At the r²SCAN+SOC level, K3 Na2 Rb1 Sb2 (P3m1, trigonal) shows a formation enthalpy of -0.6 eV/atom.

According to DFT-r2SCAN, zinc-blende ZnSe has a formation enthalpy of -0.8 eV/atom. As measured, ZnSe (F-43m) has a formation enthalpy of -164.54 kJ/mol, or -0.85267 eV/atom (298 K).

At the DFT-PBEsol level, Ag1 Pd1 Y2 (P4/mmm, tetragonal) shows a formation enthalpy of -0.6 eV/atom.

According to PET-MAD-S 1.6+D3(BJ) (machine-learned potential), HfS2BrCl (P1) has a formation enthalpy of -1.6 eV/atom.

At the DFT-r2SCAN level, H1 Li1 S1 (Ama2, orthorhombic) shows a formation enthalpy of -0.9 eV/atom. Experiment gives H1 Li1 S1 (phase not stated) a formation enthalpy of -60.1 kcal/mol (298 K).

At the LAK level, Cu1 Ga2 Pd3 (P4/mmm, tetragonal) shows a formation enthalpy of -0.4 eV/atom.

At the DFT-PBEsol level, Al1 Bi2 Ga3 P2 (R3m, rhombohedral) shows a formation enthalpy of -0.1 eV/atom.

At the PET-MAD-S 1.6 (machine-learned potential) level, Ag1 Al4 (C2/m, monoclinic) shows a formation enthalpy of 0.0 eV/atom.

According to SevenNet-0 (machine-learned potential), Sb1 Y1 Zn5 (P4/mmm, tetragonal) has a formation enthalpy of -0.1 eV/atom.

According to WC, I5 In4 Rb1 (I4/m, tetragonal) (remark: doubtful: it includes the strain energy of another functional's geometry) has a formation enthalpy of -0.7 eV/atom.

At the DFT-PBEsol level, Cu4 P3 Rb1 (R$\bar{3}$m, rhombohedral) shows a formation enthalpy of -0.1 eV/atom.

At the MACE-MPA-0 (machine-learned potential) level, Ca2InPN4 (Pmn21) shows a formation enthalpy of -0.8 eV/atom.